We ran rev-vdW-DF2//r2SCAN+rVV10 on clean InP(110) with adsorbed O3 (coverage 0.68 per nm², reacted: split into 3 × O (on In and P), 2 O-O bonds opened) (remark: the same calculation in r2SCAN+rVV10 missed its lab check; other products may be lower) and found that its reactive adsorption energy from the gas (negative if exothermic) is -8.99 eV.
We ran r2SCAN+rVV10//rev-vdW-DF2 on MoCl adsorbed on the O-precovered (12.1 nm⁻²), Si-terminated (112) surface of tetragonal MoSi2 (A = 1.24 nm²) (remark: the same calculation in rev-vdW-DF2 missed its lab check on clean surfaces; the surface itself rearranges; the layer rearranges into a higher form than its reference, and a lower one may exist; an adsorbed atom has sunk below the surface; the layer has a lower arrangement that the search missed; may include a further rebuilding of the surface) and found that its formation energy (against Mo(s), HCl(g) and H2(g)) is 0.62 eV and its change in adsorption energy from the clean surface (positive if weaker) is 2.21 eV.
We ran r2SCAN+rVV10 on polar orthorhombic (Pca21) ZrO2 with Yb on 18.8% of the cation sites and compensating vacancies on 4.69% of the O sites (stress-free, one quasi-random Zr26Yb6O61 cell, single domain, axis 1 the long one and 3 along the polarization as counted from fluorite) (remark: not checked against measurements; the polar phase is strongly distorted) and found that its elastic constant C44 is 63 GPa, its elastic constant C55 is 63 GPa and its elastic constant C66 is 73 GPa.
When gaseous Mo(OSiH2OSiH2OH)(N(CH3)2)3 is calculated with r2SCAN-D4//ωB97X-D3(BJ), the energy of the triplet relative to the singlet is 17.2 kJ/mol.
When Hf(NH3)Br4 on the Hf/N-terminated (100) surface of HfN is calculated with optB88-vdW//rev-vdW-DF2 (remark: the same calculation in rev-vdW-DF2 missed its lab check; the program warned about an electronic state), the formation energy (against Hf(s), HBr(g), NH3(g) and H2(g)) is -11.60 eV.
When initially bare Pd(111), after adsorbing 22.9 H per nm² (0.79 nm² cell) is calculated with r2SCAN+rVV10 (remark: from a provisional projection; its electronic state is in doubt; r2SCAN+rVV10's magnetism here may be an artefact), the mean H-Pd ICOHP (added H bonded to 3 Pd, in an fcc hollow) is -1.66 eV and the mean H-Pd bond order ICOBI (added H bonded to 3 Pd, in an fcc hollow) is 0.24.
We ran ωB97M-V//ωB97X-D3(BJ) on the gas-phase dissociation SiMe2Cl⁺ → SiMeCl⁺ + CH3 (remark: not checked against measurements) and found that its dissociation energy at 0 K is 4.28 eV.
We ran PBEsol (partly with r2SCAN force constants) + T-matrix and Boltzmann transport on W on Ga's site in wurtzite GaN [P63mc] (charge +3, no free-carrier scattering, averaged over directions) (remark: the same calculation in r2SCAN missed its lab check on dopants that give free carriers; the defect's scattering is probably a little low; from a small supercell, whose images affect the defect strongly) and found that its threshold defect concentration (lowering the lattice thermal conductivity at 300 K by 10%) is 3.1e+18 cm⁻³ and its threshold defect concentration (lowering the lattice thermal conductivity at 300 K by 50%) is 4.7e+19 cm⁻³.
We ran r2SCAN+rVV10 on Zn in place of Al at the 180° domain wall on (21-30) in wurtzite AlN (an IDB* with a kink every 2½ cells, whose step moves those kinks, charge -1, one defect per 82 Å² of wall) (remark: not checked against measurements; uncorrected for its images' field, which can attract the wall) and found that its binding energy to the wall (positive if they attract) is 0.037 eV and its size of its energy difference between the two domains is 0.000 eV.
We ran RPBE//rev-vdW-DF2 on the reaction cyclo[CH2CH2CHCHCH2CHCHCH]* + O* → cyclo[CH2CHCHCHCH2CHCHCH]* + OH* on Rh(111) (remark: a lower path, on which other bonds change too, may exist) and found that its activation barrier from the separately adsorbed reactants is 1.35 eV.
We ran harmonic transition-state theory on RPBE//rev-vdW-DF2 on the reaction cyclo[CH(SiCl3)CHCHCHCH]* → cyclo[CH(SiCl2)CHCHCHCH]* + Cl* on Si-terminated C49-TiSi2(021) (axes a < c < b) (remark: DFT didn't follow the whole path) and found that its log10 of the backward rate constant in s⁻¹ (300 °C, per site at unit coverages) is -4.6 and its log10 of the reaction probability per collision from the gas (300 °C) is -21.9.
When the reaction Ti(NH2)(Cp)* → Ti(Cp)* + NH2* on N/Ti-terminated TiN(100) is calculated with rev-vdW-DF2, the Ti-N distance in the transition state (breaking bond) is 3.25 Å, the magnitude of the transition state's imaginary frequency (rigid slab) is 139 cm-1, the net Bader charge on the adsorbate in the transition state is -0.10 e and the zero-point correction to the forward barrier is -0.02 eV.
When W diffusion by exchange with a vacancy in NiSi [Pnma] (replacing nickel, paired with a nickel vacancy, b the shortest and c the longest axis) is calculated with RPBE on r2SCAN geometries (remark: not checked against measurements; activation energies built on it missed their lab check), the migration barrier (along [010]) is 2.07 eV, the upper bound on the migration barrier (in all three dimensions) is 2.30 eV and the top of the highest hop in which the guest moves (above the lowest guest-vacancy pair) is 2.07 eV.
When the gas-phase electron-impact dissociative ionization e + AsH2(OH) → AsH(OH)⁺ + H + 2e is calculated with r2SCAN-D4//ωB97X-D3(BJ) (remark: not checked against measurements), the thermochemical threshold energy at 0 K is 11.29 eV.
When the reaction H2O* + Cl* → HCl* + OH* on Si-terminated PtSi(011) (axes b < a < c) is calculated with harmonic transition-state theory on RPBE//rev-vdW-DF2 (remark: a lower minimum lies just before the saddle), the log10 of the forward rate constant in s⁻¹ (200 °C, per site at unit coverages) is 10.3, the log10 of the forward rate constant in s⁻¹ (300 °C, per site at unit coverages) is 10.7 and the log10 of the forward rate constant in s⁻¹ (400 °C, per site at unit coverages) is 10.9.
When wurtzite BeO with Mg on 41.7% of the cation sites (stress-free, one quasi-random Be28Mg20O48 cell, single domain) is calculated with HSE06 (remark: not checked against measurements), the piezoelectric constant e33 is 2.04 C/m², the piezoelectric constant e31 is -0.42 C/m², the piezoelectric constant e15 is -0.10 C/m² and the piezoelectric constant e31,f of a clamped film is -1.47 C/m².
When wurtzite GaN doped with 33.3% Lu on the cation sites ((0001) monodomain film, in-plane biaxial strain 0%, a single quasi-random Ga32Lu16N48 configuration) is calculated with r2SCAN+rVV10 (remark: not checked against measurements), the piezoelectric constant e33 is 1.75 C/m², the piezoelectric constant e31 is -0.58 C/m², the piezoelectric constant e15 is -0.29 C/m² and the piezoelectric constant e31,f of a clamped film is -1.53 C/m².
We ran r2SCAN+rVV10 on one NH3 molecule in amorphous SiN:H network in which H makes up 20% of the atoms (Si44N62H26 cell) (most favorable site in one cell, center to nearest glass atom 1.89 Å before insertion, shortest contact after insertion 1.78 Å for H–N, no thermal motion) (remark: the glass is a bond-switching model; for the intact gas, which may also react with the glass) and found that its Bader charge of the molecule is -0.05 e, its longest bond length in the molecule is 1.047 Å, its largest displacement of an atom of the glass is 0.69 Å and its strain energy of the glass is 1.01 eV.
When gaseous MoF4 (name: molybdenum tetrafluoride) is calculated with ωB97X-D3(BJ), the zero-point energy is 0.208 eV, the lowest harmonic wavenumber is 101 cm-1 and the highest harmonic wavenumber is 713 cm-1.
We ran r2SCAN + T-matrix and Boltzmann transport on C replacing As in AlAs (q = -1, n_def = 1 × 10²⁰ cm⁻³, no scattering by free carriers) (remark: this method missed its lab check on dopants that give free carriers; the defect's scattering is probably a little low) and found that its mean phonon-defect scattering rate from the force-constant change alone (0.5 THz) is 0.0036 ns⁻¹, its mean phonon-defect scattering rate from the force-constant change alone (1 THz) is 0.079 ns⁻¹, its mean phonon-defect scattering rate from the force-constant change alone (1.5 THz) is 0.66 ns⁻¹, its mean phonon-defect scattering rate from the force-constant change alone (2 THz) is 3.4 ns⁻¹, its mean phonon-defect scattering rate from the force-constant change alone (3 THz) is 38 ns⁻¹ and its mean phonon-defect scattering rate from the force-constant change alone (4 THz) is 83 ns⁻¹.
When Ge on Si's site in ZrSiO4 [I41/amd] (with the pure elements as reservoirs) is calculated with rev-vdW-DF2 with HSE06 band edges (remark: not checked against measurements), the formation energy with Fermi level in mid gap is 3.99 eV and the most stable charge with Fermi level in mid gap is 0.00 e.
When the reaction MoO2Cl2 → MoOCl2* + O* at a full inhibitor layer of acetic acid (bound by AcOH → C2H3O* + O* + ½ H2; 3.9 per nm²) on clean (110) facet of Mo (supercell area of 1.54 nm²) is calculated with optB88-vdW//r2SCAN+rVV10 (remark: not checked against measurements), the reaction energy (from the separated reactants to the adsorbed products) is -2.37 eV.
We ran r2SCAN on MgAg2Cd [Fm-3m] (cell and coordinates from the r²SCAN meta-GGA) and found that its mean Fermi velocity is 14.6 ×10⁵ m/s.
We ran r2SCAN on P at the coincidence interface of Cu(111) with N-terminated TiN(111) (substituting on the most compressed Cu site, one solute atom per 0.66 nm², matched at 4:3 surface cells, rotated by 30°, TiN strained by -2.4% and -2.4%) (remark: not checked against measurements; an idealized interface, with no sites tried inside the TiN) and found that its segregation energy from a substitutional site in bulk Cu (negative if bound) is -0.22 eV.
When gaseous TaO(NH2)3⁺ (doublet, cation of: triamidooxotantalum) is calculated with ωB97X-D3(BJ), the lowest Hirshfeld spin population on one amido ligand is 0.08 and the highest Hirshfeld spin population on one amido ligand is 0.87.
When Cr(CO)3⁻(g) → Cr(CO)2⁻(g) + CO(g) is calculated with ωB97M-V//ωB97X-D3(BJ) (remark: not checked against measurements; a ground state's spin is unsure; spin-contaminated), the dissociation energy at 0 K is 1.46 eV.
When Ag replacing N in Mo2N [I4_1/amd] is calculated with PBEsol on r2SCAN geometries (remark: not checked against measurements; the host's order may not be its lowest; the perfect host can distort, which makes this less sure), the solution energy (against bulk Ag and N2) is 7.81 eV.
We ran ωB97M-V//PBE0-D3(BJ) on the gas-phase reaction AlH2(SiH3) → AlH(SiH3) + H (remark: not checked against measurements) and found that its bond dissociation enthalpy at 298 K is 349.4 kJ/mol, its Gibbs energy of reaction at 298 K and 1 bar is 317 kJ/mol, its Gibbs energy of reaction at 500 K and 1 bar is 295 kJ/mol and its Gibbs energy of reaction at 700 K and 1 bar is 272 kJ/mol.
When MoF6 adsorbed on fluorine-functionalized amorphous HfO2 at a coverage of 6.7 F/nm² (supercell area of 1.19 nm²) is calculated with transition-state theory on optB88-vdW//r2SCAN+rVV10 (remark: not checked against measurements; includes a rearrangement of the surface; one patch of a glass that a learned potential made; the slab has a lower form), the Arrhenius activation energy of molecular desorption (250 °C) is 1.19 eV, the log10 of the rate constant of molecular desorption in s⁻¹ (150 °C) is 3.9, the log10 of the rate constant of molecular desorption in s⁻¹ (250 °C) is 6.6, the log10 of the rate constant of molecular desorption in s⁻¹ (350 °C) is 8.4 and the log10 of the rate constant of molecular desorption in s⁻¹ (450 °C) is 9.7.
When Si_Sc-V_Sc pair in ScSi [Cmcm] is calculated with RPBE (remark: the same calculation in r2SCAN missed its lab check on diffusion in compounds; its lowest form is 2 × Sc vacancy plus Si interstitial; a lower path may exist), the migration barrier counted from the lowest metastable state on its path (along b) is 1.80 eV, the saddle-point energy relative to the unreconstructed defect (along b) is 1.84 eV, the migration barrier (along c) is 1.57 eV, the activation energy of diffusion, formation plus migration (along c, stoichiometric crystal at 300 °C) is 5.96 eV, the migration barrier counted from the lowest metastable state on its path (along c) is 1.51 eV and the saddle-point energy relative to the unreconstructed defect (along c) is 1.56 eV.
When the (100) 180° domain wall in orthorhombic Pca21 ZrO2 (with the tetragonal pattern reversed and the polar layers in register) is calculated with r2SCAN+rVV10 (remark: not checked against measurements), the calculated band gap (of a single domain, on the supercell's k-mesh) is 4.40 eV, the calculated band gap (with the walls, on the supercell's k-mesh) is 4.16 eV, the valence band edge relative to a single domain's is 0.15 eV and the conduction band edge relative to a single domain's is -0.08 eV.
When HfCl4 adsorbed on a full inhibitor layer of trimethylamine (bound by NMe3 → C3H8N* + ½ H2; 3.2 per nm²), less one molecule per cell, on clean (0001) facet of Ru (1.57 nm² slab cell, gas phase at 10 Pa) is calculated with transition-state theory on rev-vdW-DF2//r2SCAN+rVV10 (remark: not checked against measurements; with estimated vibrations), the log10 of the equilibrium fractional coverage by the intact molecule, ignoring reactions (250 °C) is 0.0.